Sr$_{2}$InO$_{4}$ (I4/mmm) by AM05 → density of states within about 0.2 eV of the Fermi energy 1.099 states/eV per atom
Sn2Cd2Se3Te (Pm) by MVS → density of states within about 0.2 eV of the Fermi energy 0.071 states/eV per atom